Y4Hf5N10 (space group C2/m), (510) surface; r2SCAN; work function Φ: 2.09 eV
CuTe (space group P-3m1), (0001) surface; r2SCAN; work function Φ: 5.75 eV
Ta2NbCo3Si3 (space group Amm2), (140) surface; r2SCAN; work function Φ: 4.46 eV
monoclinic VReSi4 (space group P21/m), (100) surface plane; r2SCAN; work function Φ: 5.04 eV
Ni$_6$P$_2$S (space group P$\bar{6}$2m), (10$\bar{1}$1) slab, without spin polarization; r2SCAN+rVV10; work function Φ: 5.10 eV
RhBi$_4$ (space group Ia$\bar{3}$d), (211) slab; r2SCAN+rVV10; work function Φ: 3.92 eV
Sc2Ru4SnTe (space group P4/mmm), (111) surface; r2SCAN; work function Φ: 3.74 eV
LuScSb$_2$ (space group P$\bar{3}$m1), (20$\bar{2}$1) slab; r2SCAN+rVV10; work function Φ: 4.11 eV
Heusler ScPd2Sn (space group Fm-3m), (110) surface; r2SCAN; work function Φ: 4.01 eV
LuInZr2N2 (space group P63/mmc), (10-10) surface; r2SCAN; work function Φ: 3.41 eV
WNiB$_2$ (space group Cmcm), (111) slab; r2SCAN; work function Φ: 4.92 eV
Ag$_3$Au$_2$Zn$_2$ (space group R$\bar{3}$m), (0001) slab; r2SCAN; work function Φ: 4.80 eV
Ti$_2$WNi (space group Fm$\bar{3}$m), (221) slab, without spin polarization; PBEsol; work function Φ: 4.11 eV
PtIn (space group P6$_3$/mmc), (21$\bar{3}$0) slab; r2SCAN; work function Φ: 4.33 eV
V$_8$GaC$_4$ (space group C2/m), (40$\bar{1}$) slab; r2SCAN+rVV10; work function Φ: 4.06 eV
Ti$_4$Os$_5$Ge (space group C2/m), (001) slab; r2SCAN; work function Φ: 4.53 eV
pyrite-type NiAs$_2$ (space group Pa$\bar{3}$), (100) slab, without spin polarization; LDA; work function Φ: 4.92 eV
LiSrCu (space group C2/m), (100) slab; r2SCAN; work function Φ: 2.80 eV
Zr$_5$Si$_3$C (space group P6$_3$/mcm), (10$\bar{1}$2) slab; r2SCAN; work function Φ: 3.99 eV
Lu$_2$NiSi$_6$ (space group C2/m), (111) slab, without spin polarization; r2SCAN; work function Φ: 3.85 eV
Ba$_2$O (space group Ibam), (110) slab; r2SCAN+rVV10; work function Φ: 2.43 eV
Hf4GaGe (space group I422), (111) surface; r2SCAN; work function Φ: 3.93 eV
Ir$_3$GeSi$_2$ (space group Pnma), (031) slab; r2SCAN; work function Φ: 4.80 eV
V$_3$Si$_5$As (space group C2), (20$\bar{1}$) slab; r2SCAN+rVV10; work function Φ: 4.46 eV